When PbSr2 [P6_3/mmc, no. 194] is calculated with HSE06 hybrid DFT, the formation energy from the elements is -0.61 eV/atom.
When AsGa5N6 [Cmc2_1, no. 36] is calculated with r2SCAN+rVV10, the formation energy from the elements is -0.51 eV/atom.
We ran r2SCAN+rVV10 on Cu2Ge2Sr [I4/mmm, no. 139] and found that its formation energy from the elements is -0.42 eV/atom.
When GaMg2Ni [P6_3/mmc, no. 194] (spin polarization neglected) is calculated with r2SCAN meta-GGA, the formation energy from the elements is -0.26 eV/atom.
When TiVFe4Si2 [R-3m] (no spin) is calculated with r2SCAN meta-GGA, the formation energy from the elements is -0.39 eV/atom.
We ran r2SCAN meta-GGA on wurtzite BP and found that its formation energy from the elements is -0.47 eV/atom. In experiments on BP (cubic, F-43m), the formation enthalpy is -27.6 kcal/mol, or -0.598 eV/atom (298 K).
When Cu3O8Y3 [P2_1, no. 4] is calculated with r2SCAN meta-GGA, the formation energy from the elements is -2.40 eV/atom.
We ran r2SCAN meta-GGA on BSe2Zr3 [P6_3/mmc, no. 194] and found that its formation energy from the elements is -1.36 eV/atom.
When K4Sb10Sn6Zn7 [R3c, no. 161] is calculated with HSEsol, the formation energy from the elements is -0.23 eV/atom.
When B2Ba2CdO6 [Ccce, no. 68] is calculated with r2SCAN0, the formation energy from the elements is -2.64 eV/atom.
When CHf2N3Zr2 [R-3m, no. 166] is calculated with r2SCAN meta-GGA, the formation energy from the elements is -1.75 eV/atom.
When S3Ta [P2_1/m, no. 11] is calculated with vdW-DF3-opt2, the formation energy from the elements is -0.89 eV/atom.